Simulation summary

| Crystal | Symmetry | System | Functional | Remark | Result |
|---|---|---|---|---|---|
| aluminium | Fm-3m | random substitution of aluminum by tungsten, c = 5.8/100 per lattice site, no phonons, direction-averaged | r2SCAN + Kubo-Greenwood on PBEsol geometries | - | residual resistivity ρ_0 44.8 μΩ-cm; residual resistivity per unit defect concentration 7.8 μΩ cm per % of sites |
| amorphous InZnO_x (In/Zn = 2/1) | - | O atom (bonded to 3 In and 1 Zn; to 2 In and 1 Zn without the defect; 3.61 Å from the defect) at an O vacancy holding two H (charge +2; as one H on metal and a hydroxyl; the missing O was bonded to 2 In and 2 Zn; nearest metals Zn at 2.2 Å, In at 2.2 Å, Zn at 2.3 Å, In at 2.6 Å and In at 2.9 Å) | LAK on r2SCAN geometries | such values missed their lab check; a learned potential made the glass; includes a lasting rearrangement of the glass | C_Q (e²qQ/h) of ¹⁷O 3.22 MHz |
| CO adsorbed on the clean TiC(100) surface | - | molecularly adsorbed at 0.82 per nm² | r2SCAN+rVV10 | - | shortest adsorbate C–surface C bond length 1.31 Å; largest change in d(C–O) from the free to the adsorbed molecule 0.050 Å |
| SiH3CH3* → SiH2CH3* + H* on tetragonal MoSi2(112), Si-terminated, 1.8 C6H6 nm⁻² precoverage | - | in-plane cell area 1.65 nm² | harmonic transition-state theory on optB88-vdW//rev-vdW-DF2 | the same calculation in rev-vdW-DF2 missed its lab check on clean surfaces' barriers; an adsorbed state may be short-lived | log10 of the reverse rate coefficient in s⁻¹ per surface site at 300 °C, for unit coverages of the reacting species 2.4 |
| CH3C overlayer on Rh(100) | - | in-plane cell area 1.16 nm² | RPBE//rev-vdW-DF2 | a forced packing, past saturation | average formation energy per adsorbed species at 11.2 per square nanometre, relative to CH4 and H2 in the gas phase 2.82 eV; average formation energy per adsorbed species at 12.0 per square nanometre, relative to CH4 and H2 in the gas phase 3.20 eV |
| interstitial fluorine just below the Al/Ir-terminated (110) surface of IrAl | - | most favorable subsurface site in the 2.15–4.3 Å depth range for the most weakly adsorbed atom at a coverage of 5.9 F atoms per nm² (3 per supercell), the rest left on the surface | BEEF-vdW on rescaled rev-vdW-DF2 geometries | the same calculation in rev-vdW-DF2 missed its lab check on pure metals; a whole plane shifted sideways, so it may depend on the slab's size; metastable, as a structure with a displaced host atom lies over 1 eV lower | energy referenced to fluorine adsorbed on the surface 5.26 eV |
| amorphous In-Ga-Zn oxide (In:Ga:Zn = 1:3:2) | - | O atom (bonded to 2 Ga and 2 Zn; 3.56 Å from the defect) at interstitial H (charge -1; as a hydroxyl; nearest metals Zn at 2.7 Å, Ga at 2.7 Å, Ga at 2.9 Å, In at 2.9 Å and Ga at 3.2 Å) | HSE06 on r2SCAN geometries | such values missed their lab check; a learned potential made the glass; metals trap two of the electrons, and in HSE06 such forms are almost never as stable as charge +1 | C_Q (e²qQ/h) of ¹⁷O -2.92 MHz |
| amorphous InGaO_x (In/Ga = 1/1) | - | O atom (bonded to 2 In and 2 Ga; to 2 In and 1 Ga without the defect; 3.85 Å from the defect) at interstitial H (charge -1; as H on metal; nearest metals Ga at 1.8 Å, In at 1.9 Å, In at 3.0 Å, In at 3.6 Å and In at 3.7 Å) | LAK on r2SCAN geometries | such values missed their lab check; a learned potential made the glass; usually not the lowest form at this charge; includes a lasting rearrangement of the glass | C_Q (e²qQ/h) of ¹⁷O -1.25 MHz |
| Si DB with three C nearest neighbours near the interface of SiO2/4H-SiC, polar faces | - | 0.8 Å into the 4H-SiC from interface 1, the Si face, (0001), of 4H-SiC against SiO2, total charge 0, reaction: Si• + H2S → Si-SH + H | HSE06 + transition-state theory with a kT/h prefactor | one path at one site in one model; more than one step, with one saddle converged; not checked against measurements | log10 of the ZPE-corrected forward rate constant in s⁻¹ at 125 °C -5.6; log10 of the ZPE-corrected forward rate constant in s⁻¹ at 400 °C 2.2 |
| bare AlN(10-10) | - | etch step CF4(g) → CF2 (on 1 N) + 2 F (each on 1 Al), with the surface's Al-N formed, and Al-N parted (CF4 breaking its C-F bond), 0.93 nm² cell | RPBE//r2SCAN+rVV10 | not checked against measurements; a lower path may exist; crowded by its periodic images | intrinsic activation barrier (referenced to the adsorbed reactants) 0.89 eV; relative TS energy (separated reactants = 0) 1.06 eV; ΔE‡_rev 5.57 eV; overall activation barrier ΔE‡ (largest uphill difference between any state and a subsequent one) 1.06 eV |
| HCOOH* dissociation to HCO* + OH* on Ru(10-15) with 1.2 chd/nm² preadsorbed | - | 1.69 nm² cell, chd: 1,3-cyclohexadiene | r2SCAN+rVV10//rev-vdW-DF2 | not checked against measurements | ΔE_rxn (species adsorbed separately) -0.96 eV |
| layered hexagonal (held flat) Zn0.67Mg0.33O with Se on 8.33% of the anion sites | - | stress-free, one quasi-random Zn32Mg16O44Se4 cell | r2SCAN+rVV10 | - | ECN(Zn) 3.8; average length of bonds to Zn 2.022 Å; ECN(Mg) 4.6; average length of bonds to Mg 2.039 Å; ECN(Se) 4.9; average length of bonds to Se 2.394 Å |
| sapphire (aluminum(III) oxide) | - | V_O–Hf_Al pair, charge -1, spin 1, about C1 symmetry, nucleus: O with 4 Al at 1.86 to 1.96 Å, 3.44 Å from the atom with the most spin | r2SCAN on HSE06 geometries | the ground state is unsure; in a test radical the isotropic part was over 25% off the all-electron value | isotropic part of the ¹⁷O hyperfine tensor -17.4 MHz; ¹⁷O dipolar hyperfine coupling T (A∥ = a_iso + 2T) -1.81 MHz |
| gaseous SiEt2Cl | - | name: chlorodiethylsilicon | binary-encounter-Bethe (BEB) theory on G0W0 levels//ωB97X-D3(BJ) | not checked against measurements | electron energy E_max at peak ionization cross section 68 eV |
| hydroxylated α-quartz SiO2(0001) (9.7 geminal silanols/nm²) | - | ordered monolayer of the aminosilane C11H19NSi (O-H* + R-SiMe2(NMe2) → O-SiMe2R* + HNMe2, R = benzyl), coverage 1.95 molecules nm⁻², 2 per surface cell | rev-vdW-DF2 | this kind of calculation missed its lab check; such tilts were far too large | avg. tail tilt vs. surface normal 25.5 ° |
| the gas-phase reaction C6H5NH2 + SiCl(OSiH3)3 → HCl + Si(OSiH3)3(NHC6H5) | - | second reactant: a molecular model of a chloride; surface modeled: silica | transition-state theory with Eckart tunneling on PBE0-D3(BJ)//ωB97X-D3(BJ) | not checked against measurements | log10 k at 100 °C (high-pressure limit, k in cm³ molecule⁻¹ s⁻¹) -23.3; log10 k at 200 °C (high-pressure limit, k in cm³ molecule⁻¹ s⁻¹) -22.0; log10 k at 300 °C (high-pressure limit, k in cm³ molecule⁻¹ s⁻¹) -21.1; log10 k at 400 °C (high-pressure limit, k in cm³ molecule⁻¹ s⁻¹) -20.5 |
| interstitial In in amorphous CaMgSi2O6 | - | charge state +1, E_F at midgap, averaged over the lowest-energy site of each cell | HSE06 on r2SCAN geometries | not checked against measurements; a learned potential made the glass | solution energy relative to a free indium atom -1.40 eV |
| Ga2O3 (amorphous) | - | H atom (of a hydroxyl; nearest O at 0.978 and 1.91 Å; its O has Ga at 1.88 Å (which has 4 O), Ga at 1.96 Å (6 O)) at interstitial H (charge +1; as a hydroxyl; nearest metals Ga at 2.4 Å, Ga at 2.5 Å, Ga at 2.5 Å, Ga at 2.6 Å and Ga at 3.0 Å) | HSE06 on r2SCAN geometries | such values missed their lab check, which had only other elements; a learned potential made the glass | nuclear quadrupole coupling constant C_Q of ²H 0.249 MHz; η_Q 0.07 |
| Cl–Si(100)(2×1) with one Si–Cl bond per dimer atom | - | C atom (in C2H2; bonded to H and C, and to Cl of the surface) of reacted C2H2 (turned into C2H2Cl (with Cl from the slab, on Si)), surface coverage 0.85 nm⁻² | PBEsol ΔSCF on r2SCAN+rVV10 geometries | other products may be lower; less sure, as electrons probably drifted into a level that the hole pulls down | C 1s core-level binding energy (CLBE, from the surface's pre-adsorption vacuum level, aligned to one measured peak) 290.72 eV |
| niobium trialuminide | I4/mmm | phosphorus diffusing interstitially | r2SCAN+rVV10 on rescaled r2SCAN geometries | not checked against measurements | diffusion barrier in the (001) plane without zero-point correction 0.71 eV; E_m in the (001) plane (incl. r2SCAN ZPE) 0.68 eV |
| rock salt-type AlN:Nd (4.17% of cations) | - | σ = 0, single SQS configuration, Al46Nd2N48 | r2SCAN+rVV10 | - | volume per cation 17.31 Å3 |
| non-crystalline HfO2 carrying 6.7 fluorine atoms per nm² of surface | - | surface Hf atom (bonded to 5 O and F, and to C of the adsorbate; 3.3 Å below the adsorbate-free surface's top heavy atom) beside intact adsorbed AlMe3, surface coverage 0.84 nm⁻² | r2SCAN ΔSCF on r2SCAN+rVV10 geometries | its lab check passed, but had no case like this; one small patch, and a learned potential made the glass; the surface is metastable, as it has a lower form; less sure for a transition metal in a compound | hafnium 4f7/2 core-electron binding energy shift (ΔCEBE) from the same level in the substrate 0.78 eV; ΔBE_initial(Hf 4f7/2) vs. substrate peak 0.79 eV; final-state relaxation term in BE(Hf 4f7/2) − BE(substrate Hf 4f7/2) -0.01 eV |
| AlCl4 on the Al-terminated (10-11) surface of Ni2Al3 | - | - | rev-vdW-DF2 | this method missed its lab check; some starts fell apart, so it may be short-lived | formation energy relative to Al(s), HCl(g) and H2(g) -6.86 eV |
| gaseous FeO2 | - | name: iron dioxide | CCSD(T)//ωB97X-D3(BJ) | a ground state's spin is unsure | AEA 2.48 eV |
| NO(ads) → N(ads) + O(ads) on mixed Hf/N-terminated HfN(100) | - | - | RPBE//rev-vdW-DF2 | not checked against measurements | ΔE_rxn (species adsorbed separately) -1.44 eV |
| amorphous InZnO_x (In/Zn = 1/3) | - | O atom (neighbours Zn at 1.95 Å (which has 4 O), Zn at 1.97 Å (4 O), Zn at 1.97 Å (4 O), Zn at 2.05 Å (6 O); 3.33 Å from the defect) at interstitial H (charge -1; as H on metal; nearest metals Zn at 1.6 Å, Zn at 1.9 Å, In at 2.2 Å, Zn at 3.0 Å and Zn at 3.1 Å) | LAK on r2SCAN geometries | such values missed their lab check; a learned potential made the glass; usually not the lowest form at this charge | C_Q (e²qQ/h) of ¹⁷O -2.98 MHz; η_Q 0.86 |
| RhSi | Pnma | La on Si's site | optB86b-vdW on r2SCAN geometries | not checked against measurements; may not be converged with the cell's size | solution energy of La relative to bulk La and bulk Si 2.68 eV |
| free-standing ZrO2 slab (parent phase: polar orthorhombic Pca21, orientation: (010), cation layers: 6) | - | P ∥ c, bare 2×1 slab cell, 2 Y-for-Zr substitution(s) and 1 O vacancy per 54 Å², dopants mid-film | r2SCAN+rVV10 | not checked against measurements; the doped film is only metastable | mean effective coordination number (ECoN) of Y 7.05; average nearest-neighbor bond length of Y 2.301 Å; average net Bader charge per Y atom 2.25 e; nearest-neighbor Y–Y distance 4.88 Å; closest Y-to-O-vacancy distance 1.78 Å; avg. bond-vector change (far from dopants) 0.11 Å |
| tantalum heminitride | P-31m | P bound to the Ta vacancy | r2SCAN+rVV10 on rescaled r2SCAN geometries | not checked against measurements; the lowest interstitial has a host atom off its site, which may take a high barrier to reach; in the undisturbed crystal it would dissolve less, bind to vacancies more strongly and perhaps move faster | log10 of the vacancy-to-host-atom ratio at which half of the phosphorus is trapped at 100 °C -33.9; log10 of the vacancy-to-host-atom ratio at which half of the phosphorus is trapped at 400 °C -19.0; log10 of the vacancy-to-host-atom ratio at which half of the phosphorus is trapped at 800 °C -12.1 |
| hexagonal boron nitride | - | N_B, at the measured lattice, charge -1, spin 1/2, about Cs symmetry, nucleus: N with 2 N at 1.42 Å, part of the defect and with the most spin | r2SCAN on HSE06 geometries | a lower, rearranged state exists | C_Q(¹⁴N) 4.86 MHz; ∫(ρ↑ − ρ↓) dV over the atom's Voronoi cell 0.593 electrons |
| amorphous InGaZnO4 with 6.9 OH per nm² | - | band of the Ga-O stretch of OH bonded to Ga (the higher in wavenumber of 2 such; one mode per cell) at the reacting site before the step O-H* + Si(OEt)4 → O-Si(OEt)3* + EtOH, 1.2 nm² cell | PBEsol | not checked against measurements; one small patch, and a learned potential made the glass; rough, from few k-points | integrated IR absorption intensity per cell, summed over both in-plane polarisations 79 km/mol |
| hafnium zirconate | Pc | V_O–La_Zr pair, 1Hf+2Zr-coordinated O site (mean 2.11 Å), net spin polarization 1 μB in the +2 charge state and 0 μB in the +1 charge state | DD-r2SCAN | the host also self-traps holes; from an extrapolated curve; such barriers missed their lab check, and real ones can be far lower | ΔE_b for hole capture, q = +1 (classical, from potential energy curves along the configuration coordinate) 0.03 eV; Marcus barrier height for hole trapping at the defect with charge +1 0.05 eV |